transition-state theory on optB88-vdW//r²SCAN+rVV10 predicts that the reaction [C4H10O3P]* + Ru(tmm)(CO)3 → [C4H10O3P]Ru(tmm)(CO)2* + CO (Ru(tmm)(CO)3 = tricarbonyl(trimethylenemethane)ruthenium) at a full inhibitor layer of butylphosphonic acid (bound by BuPO3H2 → PC4H10O3* + ½ H2; 5.9 per nm²), less one molecule per cell, on clean (110) facet of Mo (10 Pa gas pressure, 1.54 nm² cell) (remark: not checked against measurements; from a constrained structure, not a true saddle; the reference layer relaxed to a lower form; with estimated vibrations) has an Arrhenius E_a of the reaction from the adsorbed state at 250 °C of 4.97 eV, a log10 of the forward rate constant from the adsorbed state (s⁻¹) at 250 °C of -37.1 and a log10 of the reactive sticking probability at 250 °C of -50.4.